crystal	symmetry	system	theory	result
orthorhombic FORh	Pmn2_1	-	r2SCAN+U	mass per unit volume 6.86 g/cm3
BaLa2Ga2As4	P21/c	-	DFT-r2SCAN	mass per unit volume 5.66 g/cm3; cohesive energy (E_coh) 4.24 eV atom⁻¹
cubic Co4Fe3Ga	Im-3m	-	DFT-r2SCAN	mass per unit volume 8.56 g/cm3; energy relative to the most stable decomposition products 20 meV atom⁻¹; cohesive energy (E_coh) 4.69 eV atom⁻¹; density of states at the Fermi energy 0.18 per eV per atom
monoclinic BaP2	P2_1/m	-	DFT-r2SCAN	mass per unit volume 3.64 g/cm3; cohesive energy (E_coh) 3.85 eV atom⁻¹
orthorhombic AcHfO5Sc	Pbam	-	DFT-r2SCAN	mass per unit volume 7.62 g/cm3; cohesive energy (E_coh) 7.31 eV atom⁻¹
CaNiAu5As3	Pm	-	DFT-r2SCAN	mass per unit volume 11.50 g/cm3; energy relative to the most stable decomposition products 124 meV atom⁻¹; density of states at the Fermi energy 0.33 per eV per atom
IrVO3	P4/nmm	-	r2SCAN+U	mass per unit volume 7.46 g/cm3; energy relative to the most stable decomposition products 220 meV atom⁻¹; density of states at the Fermi energy 0.42 per eV per atom
monoclinic InNb2Sn	Pm	-	DFT-r2SCAN	mass per unit volume 8.30 g/cm3; energy relative to the most stable decomposition products 169 meV atom⁻¹; cohesive energy (E_coh) 4.64 eV atom⁻¹; density of states at the Fermi energy 0.45 per eV per atom
monoclinic La3SbSe4Sr	Cm	-	DFT-r2SCAN	mass per unit volume 4.95 g/cm3; energy relative to the most stable decomposition products 67 meV atom⁻¹; cohesive energy (E_coh) 5.03 eV atom⁻¹
Ti3AlP4	P3m1	-	r2SCAN+rVV10	mass per unit volume 3.67 g/cm3; energy relative to the most stable decomposition products 197 meV atom⁻¹; cohesive energy (E_coh) 5.07 eV atom⁻¹; density of states at the Fermi energy 0.55 per eV per atom
tetragonal Co2Ga2Rh	I4/mmm	-	r2SCAN+rVV10	mass per unit volume 9.65 g/cm3; energy relative to the most stable decomposition products 37 meV atom⁻¹; cohesive energy (E_coh) 4.72 eV atom⁻¹; density of states at the Fermi energy 0.62 per eV per atom
rhombohedral HfIrSiTe6	R-3m	-	r2SCAN+rVV10	mass per unit volume 7.69 g/cm3; energy relative to the most stable decomposition products 96 meV atom⁻¹; cohesive energy (E_coh) 4.21 eV atom⁻¹; density of states at the Fermi energy 0.22 per eV per atom
monoclinic CrNiSi2	P2_1	-	DFT-r2SCAN	mass per unit volume 6.04 g/cm3; energy relative to the most stable decomposition products 91 meV atom⁻¹; cohesive energy (E_coh) 4.66 eV atom⁻¹; density of states at the Fermi energy 0.28 per eV per atom
cubic H14P6Si5	I2_13	-	DFT-r2SCAN	mass per unit volume 0.31 g/cm3; energy relative to the most stable decomposition products 43 meV atom⁻¹; cohesive energy (E_coh) 3.10 eV atom⁻¹
rhombohedral Ca2Ge2O8	R3	-	DFT-r2SCAN	mass per unit volume 3.53 g/cm3; energy relative to the most stable decomposition products 77 meV atom⁻¹; cohesive energy (E_coh) 4.93 eV atom⁻¹
orthorhombic N4NiWZr	Pnma	-	DFT-r2SCAN	mass per unit volume 7.48 g/cm3; cohesive energy (E_coh) 6.06 eV atom⁻¹
orthorhombic Ge2Sc3	Pnma	-	DFT-r2SCAN	mass per unit volume 4.37 g/cm3; energy relative to the most stable decomposition products 109 meV atom⁻¹; cohesive energy (E_coh) 4.78 eV atom⁻¹; density of states at the Fermi energy 0.32 per eV per atom
triclinic Hf2MgN5Ta	P1	NM calculation	DFT-r2SCAN	mass per unit volume 9.46 g/cm3; cohesive energy (E_coh) 6.72 eV atom⁻¹
rhombohedral AlCoGa	R3m	-	DFT-r2SCAN	mass per unit volume 5.95 g/cm3; energy relative to the most stable decomposition products 101 meV atom⁻¹; cohesive energy (E_coh) 3.98 eV atom⁻¹; density of states at the Fermi energy 0.30 per eV per atom
Gd2SnO4	Immm	-	r2SCAN+rVV10	mass per unit volume 8.26 g/cm3; energy relative to the most stable decomposition products 187 meV atom⁻¹; cohesive energy (E_coh) 6.31 eV atom⁻¹
orthorhombic MnS2Sn	Pmn2_1	-	r2SCAN+rVV10	mass per unit volume 4.34 g/cm3; energy relative to the most stable decomposition products 24 meV atom⁻¹; cohesive energy (E_coh) 4.06 eV atom⁻¹
cubic MgSe4Ti2	Fd-3m	-	DFT-r2SCAN	mass per unit volume 4.47 g/cm3; energy relative to the most stable decomposition products 53 meV atom⁻¹; cohesive energy (E_coh) 4.37 eV atom⁻¹; density of states at the Fermi energy 0.50 per eV per atom
triclinic FNb	P1	-	DFT-r2SCAN	mass per unit volume 4.94 g/cm3; energy relative to the most stable decomposition products 74 meV atom⁻¹; cohesive energy (E_coh) 5.70 eV atom⁻¹; density of states at the Fermi energy 0.36 per eV per atom
TiGe5	P21/m	-	DFT-r2SCAN	mass per unit volume 5.87 g/cm3; energy relative to the most stable decomposition products 87 meV atom⁻¹; cohesive energy (E_coh) 4.15 eV atom⁻¹; density of states at the Fermi energy 0.24 per eV per atom